an isolated neutral O–Ir atom pair (zero of energy at infinitely separated atoms, lowest electronic state obtained) was studied in scalar-relativistic ωB97M-V (remark: not checked against measurements), where its pair potential V(r) at r = 0.5 Å equals 915.2 eV, its pair potential V(r) at r = 0.6 Å equals 495.5 eV and its pair potential V(r) at r = 0.7 Å equals 271.0 eV.

Within scalar-relativistic LDA, an isolated neutral Sr–Zr atom pair (zero of energy at infinitely separated atoms, lowest electronic state obtained) (remark: not checked against measurements) is found to have a pair potential V(r) at r = 0.7 Å of 748.3 eV, a pair potential V(r) at r = 0.8 Å of 473.2 eV, a pair potential V(r) at r = 0.9 Å of 306.3 eV, a pair potential V(r) at r = 1 Å of 200.2 eV, a pair potential V(r) at r = 1.1 Å of 132.2 eV and a pair potential V(r) at r = 1.2 Å of 87.97 eV.